Simulation summary

[r²SCAN+U] Li2CrP2O7 in P21: avg. Bader charge (Li) = 0.91 e, avg. Bader charge (Cr) = 1.54 e, avg. Bader charge (P) = 3.89 e, avg. Bader charge (O) = -1.59 e
[r2SCAN] cubic Mn3IrSi in P213, cubic: avg. Bader charge (Mn) = 0.56 e, avg. Bader charge (Ir) = -2.07 e, avg. Bader charge (Si) = 0.39 e
[r2SCAN] monoclinic Sc2FeCoGa4 in Pm, monoclinic: avg. Bader charge (Sc) = 1.54 e, avg. Bader charge (Fe) = -0.45 e, avg. Bader charge (Co) = -0.69 e, avg. Bader charge (Ga) = -0.48 e
[r²SCAN+U] monoclinic Ca2FeIrO6 in C2/m, monoclinic: avg. Bader charge (Ca) = 1.62 e, avg. Bader charge (Fe) = 1.91 e, avg. Bader charge (Ir) = 2.04 e, avg. Bader charge (O) = -1.20 e
[r2SCAN] trigonal MgNi2Ga2 in P-3m1, trigonal: avg. Bader charge (Mg) = 1.57 e, avg. Bader charge (Ni) = -0.85 e, avg. Bader charge (Ga) = 0.06 e
[r²SCAN+rVV10] trigonal Nb2CTeSe in P3m1, trigonal: avg. Bader charge (Nb) = 1.56 e, avg. Bader charge (C) = -1.89 e, avg. Bader charge (Te) = -0.47 e, avg. Bader charge (Se) = -0.77 e
[r²SCAN+rVV10] Cs3PaSe8 in I-42m: avg. Bader charge (Cs) = 0.81 e, avg. Bader charge (Pa) = 2.12 e, avg. Bader charge (Se) = -0.57 e
[r²SCAN+U] Mn3O5F in P2/m: avg. Bader charge (Mn) = 2.00 e, avg. Bader charge (O) = -1.05 e, avg. Bader charge (F) = -0.74 e
[r2SCAN] orthorhombic Ba3Mg2In9 in Immm, orthorhombic: avg. Bader charge (Ba) = 1.16 e, avg. Bader charge (Mg) = 1.30 e, avg. Bader charge (In) = -0.68 e
[r2SCAN] orthorhombic PbZrO3 in Imma, orthorhombic: avg. Bader charge (Pb) = 1.39 e, avg. Bader charge (Zr) = 2.67 e, avg. Bader charge (O) = -1.35 e
[r²SCAN+rVV10] monoclinic CuCd2InSe4 in Cm, monoclinic: avg. Bader charge (Cu) = 0.43 e, avg. Bader charge (Cd) = 0.78 e, avg. Bader charge (In) = 1.12 e, avg. Bader charge (Se) = -0.78 e
[r2SCAN] monoclinic La4RuAu3 in Pm, monoclinic: avg. Bader charge (La) = 1.37 e, avg. Bader charge (Ru) = -1.35 e, avg. Bader charge (Au) = -1.37 e
[r2SCAN] tetragonal BiCu2AlS4 in I-42m, tetragonal: avg. Bader charge (Bi) = 1.30 e, avg. Bader charge (Cu) = 0.53 e, avg. Bader charge (Al) = 2.33 e, avg. Bader charge (S) = -1.17 e
[r2SCAN] orthorhombic CaZnGa4 in Cmcm, orthorhombic: avg. Bader charge (Ca) = 1.35 e, avg. Bader charge (Zn) = -0.19 e, avg. Bader charge (Ga) = -0.29 e
[r2SCAN] tetragonal ScHf5Fe4 in P4/mmm, tetragonal: avg. Bader charge (Sc) = 1.00 e, avg. Bader charge (Hf) = 0.90 e, avg. Bader charge (Fe) = -1.38 e
[r2SCAN] rhombohedral Y2PdZn16 in R3m, rhombohedral: avg. Bader charge (Y) = 1.65 e, avg. Bader charge (Pd) = -0.75 e, avg. Bader charge (Zn) = -0.16 e